AuYMg2 in F-43m, neutral Mg on the Y site, relative to the pure elements, supercell of 32 atoms by r²SCAN → defect formation energy 1.2 eV
Al2InIr3 in P4/mmm, neutral Ir vacancy (8-fold site), relative to the pure elements, supercell of 24 atoms by r²SCAN-L (remark: doubtful: it includes the strain energy of another functional's geometry) → defect formation energy 1.7 eV